Computed values

[PBEsol] Mg₂Zn₅S₇ [R3m], neutral Zn vacancy (V_Zn) (site 1 of 5), 42-atom cell (remark: doubtful: the moment doesn't fit the electron count, so bands are partly filled on this k-mesh): net spin magnetic moment per cell = 0.888 μ_B, highest spin moment of any atom = 0.130 μ_B
[PBEsol] ordered AlP₀.₅As₀.₅ [I4̄2d]: elastic modulus C13 = 60.32 GPa, elastic modulus C33 = 117.6 GPa, elastic modulus C44 = 55.41 GPa, Poisson's ratio (Voigt–Reuss–Hill average) = 0.273, Vickers hardness predicted by an empirical model = 6.424 GPa, longitudinal sound velocity v_l (polycrystalline) = 6.657 km/s
[r2SCAN+SOC] Hf3TiS8 [R-3m]: electron effective mass = 0.62 mₑ
[HISS] RuCuAl [F4̄3m]: calculated largest spacing between adjacent energy levels near the Fermi level = 0.243 eV, calculated HOMO-LUMO energy gap ΔE_HL = 0.243 eV